SevenNet-l3i5 (machine-learned potential) predicts that sodalite-type Sr4Al6O12S has a formation energy from the elements of -3.00 eV per atom.
PET-OMat-S (machine-learned potential) predicts that Ga2SbAs (Pmn2_1) has an average volume per atom of 26.8 A^3/atom.
LC-ωPBE predicts that Ca2ZnO3 (P-3m1) has a computed band gap Eg of 10.20 eV.
rVV10 gives C2H8CoN2O4Te2 (P2_1/c) (under 8 GPa pressure) (remark: doubtful) an average volume per atom of 10.4 A^3/atom.
rVV10 predicts that Ca6SO2Cl6 (P-31m) has an average volume per atom of 22.7 A^3/atom.
PBEsol predicts that Tl3WO3F3 (R3) (under 2 GPa pressure) has a computed Eg^dir of 3.177 eV.
HSE06+D3 predicts that TiBr2Cl (Amm2) (-1% biaxial strain in the (100) plane) has a longest Br bond length in the first coordination shell of 2.595 Å and a strain along the (100) plane normal of 0.095 %.
SevenNet-0 (machine-learned potential) gives Y3PdNiCuAl3 (P-6) a wavenumber of the lowest-lying optical phonon at the Brillouin zone centre (negative if imaginary) of 73.06 cm-1.
PBEsol+SOC predicts that Fe6AlSi (P-6m2) has an electronic DOS in a window of about ±0.2 eV centered on the Fermi energy of 0.945 states/eV per atom, a largest on-site spin moment of 2.010 μB and a maximum on-site orbital magnetic moment (absolute value) of 0.053 μB.
HSE06 predicts that PtPd2Al (P4/mmm) has an electronic DOS in a window of about ±0.2 eV centered on the Fermi energy of 0.478 states/eV per atom and a mean Fermi speed of 5.816 10⁵ m/s.
PET-OMat-S (machine-learned potential) gives Nb5W4 (P-3m1) a bulk modulus of 218 GPa.
r2SCAN+D3(BJ) predicts that CH7N7O4 (Pc) (remark: doubtful) has a harmonic average of the effective mass of holes over crystal directions of 4.683 m₀.